hexagonal Ti4GaSn in P-6m2, #187
functional: r2SCAN
√⟨v_F²⟩: 2.32 10⁵ m/s
a-axis plasma frequency: 1.84 eV
plasma energy along the b direction: 1.84 eV
plasma frequency for light polarized along c: 2.80 eV